Computed values

At the PBEsol level, the Cd_In defect in HfZrInAl (P4mm, no. 99) (1 in 8) shows a DOS within ~0.4 eV of EF of 0.670 states/eV per atom. At the rev-vdW-DF2 level, gamma′-TiCo3 shows a DOS within ~0.4 eV of EF of 1.289 states/eV per atom, a degree of spin polarisation around EF of -45.30 % and a maximum local spin moment of 0.970 μB. At the HISS level, La8Ge3Se5 (R-3m, no. 166) shows a DOS within ~0.4 eV of EF of 0.224 states/eV per atom. According to HSEsol, the V_Au^0 defect in AuInSb (P3m1, no. 156) (27-atom cell) has a DOS within ~0.4 eV of EF of 0.436 states/eV per atom. According to PBEsol+U, Nb5Te4 (I4/m, no. 87) has a DOS within ~0.4 eV of EF of 0.617 states/eV per atom. According to HSE12s, a neutral Ti vacancy (site 3 of 5) in Ti5NbC2N4 (P3m1) (48-atom cell) has a DOS within ~0.4 eV of EF of 0.258 states/eV per atom. At the HSE06 level, TiNi2Te3 (P21/m) shows a DOS within ~0.4 eV of EF of 0.527 states/eV per atom. At the PBEsol level, a neutral Si interstitial in Sc2SiS (Cmcm) (32-atom cell) shows a DOS within ~0.4 eV of EF of 0.501 states/eV per atom. According to PBEsol, the Fe_B^0 defect in tetragonal diiron boride (I4/mcm, no. 140) (24-atom cell) has a DOS within ~0.4 eV of EF of 0.993 states/eV per atom, a degree of spin polarisation around EF of 1.73 %, a total spin moment ms of the cell of 24.24 μB and a maximum local spin moment of 1.658 μB. At the BLYP level, Ag substituting for Pt in MgIrPtZn (F-43m) (1 in 8) shows a DOS within ~0.4 eV of EF of 0.277 states/eV per atom. According to r²SCAN, the Zn_Ga defect (4-fold site) in Y2PdGa2 (C2/m, no. 12) (12.5% Zn) has a DOS within ~0.4 eV of EF of 0.655 states/eV per atom. At the vdW-DF3-opt1 level, Te substituting for S (next to 2 La and 4 Y) in La3Y5S8 (R-3m) (1 in 16) shows a DOS within ~0.4 eV of EF of 0.480 states/eV per atom.